Computed values

1. rubidium auride (RbAu) in Pm-3m, cubic, neutral vacancy on the gold sublattice, Rb-rich case, periodic cell with 32 atoms: DFT (PBEsol) defect formation energy -0.4 eV
2. ordered Si0.5Ge0.5 in P63/mmc, hexagonal, neutral antisite germanium on the silicon sublattice, Ge-rich case, periodic cell with 32 atoms: DFT (PBEsol) defect formation energy 0.1 eV
3. VNbC2 in R-3m, neutral V-on-Nb antisite, 28-atom cell, from the pure elements: DFT (PBEsol) (remark: doubtful: it includes the strain energy of another functional's geometry) defect formation energy 0.5 eV
4. Sn2ZnO3, neutral O vacancy (next to 1 Sn and 3 Zn) in a sheet, 36-atom cell, from the pure elements: r2SCAN meta-GGA (remark: doubtful: it relaxed to a cell whose proportions differ from the given one's by over 8%) defect formation energy 3.9 eV
5. ordered Ge0.25Si0.75 in Pm, monoclinic, neutral vacancy on the silicon sublattice (site 9 of 9), Ge-rich case, periodic cell with 24 atoms: DFT (PBEsol) defect formation energy 2.9 eV
6. hexagonal WO3 in P6/mmm, neutral W vacancy, 24-atom cell, W-rich: DFT-LDA (remark: doubtful: it includes the strain energy of another functional's geometry) defect formation energy 16.6 eV
7. ZrMoN2 in P-6m2, hexagonal, neutral vacancy on the zirconium sublattice, 32-atom supercell, referenced to the pure elements: DFT (PBE) defect formation energy 3.3 eV
8. Zr3GeO8 in I-42m, tetragonal, neutral vacancy on the zirconium sublattice (4-fold site), 24-atom supercell, referenced to the pure elements: DFT-LDA (remark: doubtful: it includes the strain energy of another functional's geometry) defect formation energy 17.9 eV
9. anti-PbCl2-type caesium selenide, neutral hydrogen at an interstitial site, Cs-rich case, periodic cell with 24 atoms: MACE-MPA-0+D3(BJ) (machine-learned potential) defect formation energy 1.0 eV
10. SnPbSSe, neutral antisite tin on the lead sublattice in a sheet, 36-atom supercell, referenced to the pure elements: r2SCAN meta-GGA (remark: doubtful: it includes the strain energy of another functional's geometry) defect formation energy 0.3 eV
11. bcc lithium metal, neutral carbon at an interstitial site, 54-atom supercell, referenced to the pure elements: WC defect formation energy 1.7 eV
12. eta2-AlCu in C2/m, neutral Al vacancy (next to 3 Al and 8 Cu), 30-atom cell, Cu-rich: PET-MAD-S 1.6 (machine-learned potential) defect formation energy 1.4 eV
13. HfZrTiN3 in P3m1, neutral N vacancy (next to 3 Ti and 3 Zr), 24-atom cell, from the pure elements: PET-OMAD-S (machine-learned potential) defect formation energy 3.0 eV
14. CoNiSi4 in Fddd, neutral Co vacancy, 24-atom cell, from the pure elements: r2SCAN meta-GGA (remark: doubtful: it includes the strain energy of another functional's geometry) defect formation energy 3.3 eV
15. ordered Mg0.25Zn0.75O in P3m1, trigonal, neutral vacancy on the zinc sublattice (site 2 of 3), 32-atom supercell, referenced to the pure elements: DFT (PBE) defect formation energy 5.3 eV
16. Bi2Sb2SeTe5 in Cm, monoclinic, neutral vacancy on the antimony sublattice (next to 3 Se and 3 Te), 30-atom supercell, referenced to the pure elements: DFT-LDA (remark: doubtful: it includes the strain energy of another functional's geometry) defect formation energy 2.1 eV